Computed values

| crystal | symmetry | system | method | remark | result |
|---|---|---|---|---|---|
| a-GaZnO (Ga:Zn = 1:1) | - | Ga atom (neighbours O at 1.84, 1.85, 1.87 and 1.89 Å; nearest metal Ga at 3.02 Å; 4.6 Å from the defect) at an O vacancy (charge +1; the missing O was bonded to 1 Ga and 2 Zn; nearest metals Ga at 1.6 Å, Zn at 1.9 Å, Zn at 1.9 Å, Zn at 3.4 Å and Zn at 3.5 Å) | DFT-r2SCAN | a learned potential made the glass; this form is never the stable one in HSE06 | l = 0 component of the spin population in the atom's PAW augmentation sphere 0.004 electrons; p-electron spin moment of the atom within its PAW sphere 0.003 electrons; d component of the site-projected spin magnetisation (PAW sphere) 0.001 electrons |
| reaction Co(acac)* → Co(CH3C(O)CHC(CH2)O)* + H* on Co/Si-terminated CoSi(100) | - | acac: acetylacetonate | RPBE//rev-vdW-DF2 | this method puts whole depositions too far uphill | ΔE_rxn (species adsorbed separately) 0.17 eV |
| gas-phase reaction La(iPrCp)3 + H2O → La(iPrCp)2(OH) + iPrCpH | - | - | PBE0-D3(BJ) | not checked against measurements | reaction enthalpy change, ΔH_rxn (298 K) 51.8 kJ/mol; entropy change of the reaction at 298 K and 1 bar 65 J/(mol K) |
| a free-standing (110) film of 6 cation layers cut from tetragonal (P42/nmc) HfO2 | - | indexed on a 3.6 × 3.6 × 5.2 Å cell, with 2 H2O taken up on each face per 26 Å² cell | HSE06 on r²SCAN+rVV10 geometries | not checked against measurements; it may have no barrier to the lower form; the bare film was held to its symmetry; sensitive to the arrangement of H; only metastable | ΔIP vs. bare film (bulk VBM reference, mean of both surfaces) -2.39 eV |
| indium gallium zinc oxide InGaZnO4 | No. 10 | antisite Zn on the Ga sublattice (Zn_Ga), with its cations ordered, net spin 2 μB at charge +1 and 1 μB at charge 0, in a metastable form at charge +1 | HISS | such values missed their lab check | ħΩ (charge +1, +1/0 configuration coordinate) 25 meV; Franck–Condon shift d_FC in charge state 0, from the geometry of charge state +1 1.36 eV; Huang–Rhys factor for lattice relaxation after the charge-state change +1 → 0, evaluated in charge state 0 41; ħΩ (charge 0, +1/0 configuration coordinate) 30 meV; emission linewidth at 0 K for electron capture by the +1 charge state 0.51 eV |
| quartz (SiO2) | No. 154 | Ir interstitial (Ir_i), net spin 0 μB at charge -1 and 1 μB at charge -2, in a metastable form at charge -2 | HISS | one vibration describes it poorly; such values missed their lab check | Huang–Rhys factor for lattice relaxation after the charge-state change -2 → -1, evaluated in charge state -1 61; ħΩ (charge -1, -1/-2 configuration coordinate) 23 meV; ħΩ (charge -2, -1/-2 configuration coordinate) 24 meV; full width at half maximum of the emission band at 0 K for hole capture at charge -2 0.52 eV |
| initially clean Al(100) after adsorption of 9.4 O atoms per nm² | - | reaction 1/2 O2(g) → O(surface), 1.27 nm² cell | rev-vdW-DF2//r²SCAN+rVV10 | r2SCAN+rVV10 missed its lab check; a rebuilt layer, which a real surface needn't reach | average reaction energy from zero to this coverage -4.81 eV; mean energy of reaction for raising the coverage from 6.3 per nm² to this value -5.01 eV |
| 3C-SiC | No. 216 | substitutional La impurity at the C site (La_C), charge +3, La relaxed off the site | r²SCAN + T-matrix | not checked against measurements; the defect's scattering is probably a little low; a weak resonance can come from the cell's size | phonon frequency at the scattering resonance 3.0 THz |
| CH2N(CH2)NH2(ads) → CH2NCH2(ads) + NH2(ads) on Cu(111) | - | - | harmonic transition-state theory on RPBE//rev-vdW-DF2 | - | log10(k_1/s⁻¹), forward step, T = 200 °C 7.3; log10(k_1/s⁻¹), forward step, T = 300 °C 8.6; log10(k_1/s⁻¹), forward step, T = 400 °C 9.5; log10 of the reverse rate coefficient in s⁻¹ per surface site at 300 °C, for unit coverages of the reacting species 0.6 |
| bare Ge(100), with buckled dimers (p(2×2)) | - | C atom (in C5MoO5; bonded to O and Mo; one of 5 alike) of reacted Mo(CO)6 (split into C5MoO5 (on Ge) and CO (on Ge)), coverage 0.78 per nm² | HSE06 ΔSCF on r²SCAN+rVV10 geometries | not checked against measurements; other products may be lower; less sure, as electrons probably drifted into a level that the hole pulls down | core-level C 1s binding-energy shift (relative to C bonded to O and Mo in gaseous hexacarbonylmolybdenum) -2.07 eV |
| rutile cell of 8 TiO2 formula units with 2 Ti replaced with Al and 1 O atom removed | - | lowest arrangement found, (101) film strained 50% of the way to the lattice of IrO2, space group P1, the ideal rutile cell's axes | DFT (LDA) | not checked against measurements; undoped rutile TiO2 comes out much too soft; includes local shifts around the defects | polar displacement parallel to a averaged over titanium sites 0.033 Å; average b-axis polar displacement of titanium atoms 0.032 Å; average Ti polar off-centering along c 0.041 Å; ionic polarization calculated from formal charges 11.4 μC cm⁻² |
| single Cu adatom on W(110) with 0.25 ML Ge substituted into the top layer | - | - | r²SCAN+rVV10 | not checked against measurements; the added element's arrangement is assumed | ΔE_hop, easy direction 0.589 eV; energy barrier for the exchange mechanism with a surface atom 0.413 eV |
| ZrO2:Ti (Pca2₁, Ti on 6.25% of cation sites) | - | stress-free, one quasi-random Zr30Ti2O64 cell, uniform polarization reversal with oxygen crossing the cation planes, through Pbcm | r²SCAN+rVV10 | this method missed its lab check; real films switch at far lower fields | intrinsic coercive field from the maximum slope of the switching path, forward 12.6 MV/cm; intrinsic coercive field from the maximum slope of the switching path, backward 12.6 MV/cm |
| gaseous VOCl | - | name: chlorooxovanadium | binary-encounter-Bethe (BEB) theory on Hartree-Fock orbitals with an ωB97M-V threshold | not checked against measurements; Hartree-Fock's electronic state may differ from DFT's | electron-impact ionisation rate coefficient for Maxwellian electrons at kT = 2 eV 1.6e-16 m³/s; electron-impact ionisation rate coefficient for Maxwellian electrons at kT = 3 eV 1.4e-15 m³/s; electron-impact ionisation rate coefficient for Maxwellian electrons at kT = 5 eV 9.9e-15 m³/s; electron-impact ionisation rate coefficient for Maxwellian electrons at kT = 10 eV 5.2e-14 m³/s |
| clean Ru(0001) surface | - | reaction SiH2(NEt2)2 → SiH2(NEt2)2* (between the inhibitors; SiH2(NEt2)2 = bis(diethylamino)silane) at a full inhibitor layer of (dimethylamino)trimethylsilane (bound by SiMe3(NMe2) → SiC5H14N* + ½ H2; 1.9 per nm²), 1.57 nm² cell, gas at 10 Pa | transition-state theory on r²SCAN+rVV10 | not checked against measurements; from a constrained structure, not a true saddle; the inhibitors move aside, over an unknown barrier; the top may be a constrained point on the way into the layer; with estimated vibrations | log₁₀ of the Arrhenius prefactor for the surface reaction starting from the adsorbed state, in s⁻¹, at 250 °C 12.1; decadic logarithm of the rate coefficient in s⁻¹ for reaction out of the adsorbed state at 250 °C 5.7 |
| reaction H2* + Cl* → HCl* + H* on Si-terminated ZrSi2(021) (axes c < a < b) | - | - | harmonic transition-state theory on r²SCAN+rVV10//rev-vdW-DF2 | the same calculation in rev-vdW-DF2 missed its lab check on barriers | log₁₀(k_1/s⁻¹), forward step, per site with θ = 1 for each adsorbed reactant, T = 200 °C -1.1; log₁₀(k_1/s⁻¹), forward step, per site with θ = 1 for each adsorbed reactant, T = 300 °C 1.4; log₁₀(k_1/s⁻¹), forward step, per site with θ = 1 for each adsorbed reactant, T = 400 °C 3.2; log10 of the reverse rate coefficient in s⁻¹ per surface site at 300 °C, for unit coverages of the reacting species 9.7 |